DFT results

| Formula | Symmetry | Case | Theory | Remark | Result | measured |
|---|---|---|---|---|---|---|
| ottemannite Sn2S3 | Pnma | - | HSE | - | calculated E_gap 1.24 eV | band gap = 1.1 eV (single crystal, 300 K, indirect, XPS and IPES) |
| CrFe₁₁Si₄ | R3̄m | (101̄1) surface | r²SCAN | - | γ_surf 2.32 J/m^2 | - |
| La₂PdSe₃ | Pnma | - | perturbation theory (r²SCAN) | - | electronic dielectric constant supplied to AMSET 11.1 | - |
| Th₃IrSe₂ | C2/m | - | r²SCAN | - | formation enthalpy -1.59 eV atom⁻¹ | - |
| In3GaO6 | R-3 | - | r²SCAN+rVV10 | - | electron density-of-states effective mass 0.21 m0; m*_DOS,h 12.39 m0; minimum energy separation to the next conduction band for states near the CBM 3.96 eV; minimum directional electron effective mass 0.21 m0; heaviest principal electron mass 0.23 m0; absolute CBM offset between spin channels 0.00 eV | - |
| Cs₂HgSbBr₆ | Fm3̄m | (211) surface | r²SCAN+rVV10 | - | γ_surf 0.15 J/m^2 | - |
| CaCu2O4 | I41/a | - | Boltzmann equation in the hybrid HSE06 | - | κC/(κP + κC) at 300 K (phonon BTE, HSE06) 2.40 %; lattice thermal conductivity anisotropy ratio κ_max/κ_min at 300 K (BTE, HSE06) 1.46; smallest principal value of the HSE06 BTE lattice thermal conductivity tensor at 300 K 12.82 W m⁻¹ K⁻¹; mean frequency-normalised phonon linewidth at 300 K from HSE06 Boltzmann transport 1.03 %; orientation-averaged phonon thermal conductivity at 300 K calculated with the HSE06 hybrid functional 14.8 W m⁻¹ K⁻¹ | - |
| ScSbS₃ | P2₁/m | - | HSE | - | calculated E_gap 1.46 eV | - |
| AsI₇ | P4̄2₁m | - | r²SCAN | - | r2SCAN high-frequency relative permittivity 6.46 | - |
| GaSI | Pca2₁ | - | r²SCAN+rVV10 | - | cell volume per atom 30.3 Å³/atom | - |
| Mg₂HgTe₃ | Imm2 | - | r²SCAN | - | shear elastic modulus 14 GPa; Young's modulus E 36 GPa | - |
| SrCa(O₂)₂ | C2/m | - | r²SCAN | - | formation enthalpy -2.08 eV atom⁻¹ | - |
| In₂O(PO₄) | P1̄ | temperature: 300, mass of: In, mass: 40.0 | Boltzmann equation in r²SCAN, with In's mass set to 40 | - | relative coherence contribution to the lattice thermal conductivity at 300 K (BTE, r2SCAN, one element's mass changed) 8.88 %; four-phonon contribution to the total scattering rate of heat-carrying phonons at 300 K with one element's mass modified (BTE, r2SCAN) 9.3 %; mean free path above which phonons carry half of the heat at 300 K (Boltzmann transport equation, r²SCAN, altered mass for one element) 24.4 nm; BTE-calculated LTC along the a axis at 300 K using r2SCAN with one element assigned a different mass 5.22 W m⁻¹ K⁻¹; κl,b (300 K, BTE, r2SCAN, mass substitution on one element) 6.49 W m⁻¹ K⁻¹; κph ∥ c (300 K, phonon BTE, DFT-r2SCAN, modified mass for one element) 4.30 W m⁻¹ K⁻¹ | - |
| TiV₂O₄ | Fd3̄m | gap: HSE06, wavelength: 589, thickness: 50 | an independent-particle absorption spectrum (r²SCAN+U, shifted to HSE06's gap) | - | calculated absorption onset relative to the band gap 0.11 eV; refractive index n (λ = 589 nm) 2.99; optical birefringence at 589 nm 0.122 | - |
| Cd₃ZnSe₄ | P4̄3m | temperature: 300, mass of: Zn, mass: 112.4 | Boltzmann equation in r²SCAN+rVV10, with Zn's mass set to 112.4 | - | κl,avg (300 K, BTE, r2SCAN, mass of one element modified) 6.05 W m⁻¹ K⁻¹; lattice thermal conductivity along the most conductive direction at 300 K (BTE, r2SCAN, atomic mass of one element changed) 6.05 W m⁻¹ K⁻¹; κ_lat along the lowest-conductivity axis (T = 300 K, BTE, r²SCAN, mass of one atomic species changed) 6.05 W m⁻¹ K⁻¹; lattice thermal conductivity anisotropy κ_max/κ_min at 300 K with one element's mass changed (BTE, r2SCAN) 1.00; orientationally averaged lattice thermal conductivity κl at 300 K with monoisotopic elements and mass substitution on one species (Peierls–Boltzmann equation, r2SCAN) 6.17 W m⁻¹ K⁻¹; mean phonon Γ/ω at 300 K (r2SCAN BTE, atomic mass of one species altered) 2.51 % | - |
| Ca3Mo2O7 | Cmc21 | - | r²SCAN | - | absorption length at 30.4 nm (TDDFT) 10.3 nm; absorption length at 58.4 nm (TDDFT) 9.5 nm; reflectance at a wavelength of 30.4 nm from time-dependent density functional theory 3.36 %; reflectance at a wavelength of 58.4 nm from time-dependent density functional theory 5.61 % | - |
| Si₂(CN₂)N₂ | Aea2 | - | HSE06, of the electrons alone, at long wavelengths | - | birefringence 0.388; optical index n 1.807 | - |
| wolframite InNbO₄ | - | - | r²SCAN | - | total magnetic moment per atom 0.00 Bohr magnetons per atom | - |
| Zn₂In₂S₅ | R3m | - | r²SCAN+rVV10 | - | incompressibility 63 GPa | - |
| La₅Ge₅Si₂ | C2/m | - | r²SCAN | - | total magnetic moment per atom 0.00 Bohr magnetons per atom | - |
| In₂GeSe | I4̄2d | - | r²SCAN+rVV10 | - | largest principal value of the r2SCAN BTE lattice thermal conductivity tensor at 300 K 6.50 W m⁻¹ K⁻¹ | - |
| α-BaHf(PO₄)₂ | - | - | r²SCAN | - | formation enthalpy -3.11 eV atom⁻¹ | - |
| ZnIn₅O₈ | F4̄3m | - | r²SCAN, for the best-conducting or the mean polarisation | - | photon energy for an interband contribution of 1 to the imaginary permittivity (light polarized along the best-conducting direction or polarization-averaged) 0.48 eV; lowest plasmon energy ħω_p (highest-conductivity or averaged polarization) 1.66 eV | - |
| MnAu₅ | Pmmn | (101) surface | r²SCAN | - | γ_surf 1.09 J/m^2 | - |
| Na₂Sn₂Bi | Cmmm | - | r²SCAN+rVV10 | - | formation enthalpy -0.24 eV atom⁻¹ | - |
| ScCrO3 | R3c | temperature: 300 | r²SCAN | without scattering by spins | largest principal value of the r2SCAN BTE lattice thermal conductivity tensor at 300 K 22.65 W m⁻¹ K⁻¹; isotropic average of the lattice thermal conductivity tensor at 300 K without isotopic disorder (phonon Boltzmann equation, r2SCAN meta-GGA) 21.49 W m⁻¹ K⁻¹; phononic thermal conductivity κph parallel to the crystallographic a axis at 300 K from the BTE at the r2SCAN level 20.81 W m⁻¹ K⁻¹; lattice thermal conductivity along the b axis at 300 K (BTE, r2SCAN) 20.81 W m⁻¹ K⁻¹; κL,c(300 K) from DFT (r2SCAN) + phonon BTE 22.65 W m⁻¹ K⁻¹ | - |
| Zn₂SnSiP₄ | I4̄ | - | PBEsol, with HSE06's band energies | - | percentage of hole resistivity due to acoustic phonon scattering (rounded to the nearest 5%) 15 %; momentum scattering time of holes 70 fs; hole mobility parallel to the c axis of a uniaxial crystal 220 cm² V⁻¹ s⁻¹; hole mobility along the highest-mobility axis (full matrix elements) 230 cm² V⁻¹ s⁻¹; p-type Seebeck coefficient magnitude predicted by that model for 10¹⁸ carriers/cm³ 430 μV K⁻¹; density of states effective mass m*d of holes from HSE06 bands 0.67 m0 | - |
| Hf8C5 | R-3m | - | r²SCAN | - | transport spin polarization (negative if minority spins dominate) 0.00 %; minimum plasma frequency over all directions 2.33 eV; max. eigenvalue of the ωp tensor 2.37 eV; ρλ 32.3 10⁻¹⁶ Ω m²; product of bulk resistivity and mean free path along the most favourable axis 32.2 10⁻¹⁶ Ω m²; resistivity–mean free path product along the least favorable axis 32.4 10⁻¹⁶ Ω m² | - |
| NiMnSc2O6 | P21/c | gap: G0W0, wavelength: 413, thickness: 200 | r²SCAN+U with independent particles and G0W0's gap, at long wavelengths | - | index of refraction n(λ → ∞) at the independent-particle level 2.39; independent-particle birefringence Δn in the long-wavelength limit 0.079 | - |
| Hf₃Sn | Cmcm | - | r²SCAN | - | formation enthalpy -0.26 eV atom⁻¹ | - |
| NbMn₂Ni₉ | P4/mmm | - | r²SCAN | - | cell volume per atom 11.5 Å³/atom | - |
| Ti₅NbMn₄ | P4/mmm | - | Meep, on r²SCAN | - | wire-grid polarisation extinction ratio for 365 nm light 41.5 dB; wire-grid polarizer transmittance at 365 nm 63 % | - |